crystal; symmetry; case; theory; lattice thermal conductivity within one 100 nm grain (a) [W/(m K)]; lattice thermal conductivity within one 100 nm grain (b) [W/(m K)]; lattice thermal conductivity within one 100 nm grain (c) [W/(m K)]
Dy3ReO7; C2221; at 600 K; r2SCAN meta-GGA; 1.3; 1.6; 1.9
Al2 C3 N6; R-3c; at T = 600 K; r2SCAN meta-GGA; 5.0; 5.0; 7.5
Ba2SeS; Pmmn; at 600 K; r2SCAN+rVV10; 1.8; 1.9; 1.7
B6 Mn1 O18 Sr6 Y1; P-1; at T = 300 K; r2SCAN+U; 1.6; 1.6; 1.5
Cu1 Mg1 O2; I41/amd; at T = 300 K; r2SCAN meta-GGA; 13; 13; 3.5
Mg2 Mn1 N2; C2/m; at T = 600 K; r2SCAN meta-GGA; 4.3; 4.9; 3.3
Cr1 Ga2 Ni1 O6; C2/c; at T = 600 K; r2SCAN+U; 4.0; 4.6; 7.0
Cu1 F6 Rh1 Zn1; P42nm; at T = 300 K; r2SCAN meta-GGA; 2.5; 2.5; 2.6